First-principles data

compound & symmetry & system & theory & S off-centering distance d_off [Å] \\
\hline
Si & - & S substitutional, net charge: +1, unpaired electrons: 1 & DFT (r2SCAN) & 0.01 \\
4H-SiC & - & S at the C position, 4H, hex. C lattice site, uncharged & DFT (r2SCAN) & 0.08 \\
wurtzite BeO & - & S at the O position, electrically neutral & DFT (r2SCAN) & 0.02 \\
rhombohedral GaInZnO4 & #160 & S at the O position, ordered model, O site with 1 Ga and 3 Zn neighbors, q = 0 & DFT (r2SCAN) & 0.21 \\
InP & - & S at the P position, q = +1 & DFT (r2SCAN) & 0.00 \\
baddeleyite-type HfO2 & - & S at the O position, threefold O site, neutral, S relaxed off the site & DFT (r2SCAN) & 0.69 \\
wurtzite AlN & P63mc & S on N's site, charge +1 & DFT (r2SCAN) & 0.06 \\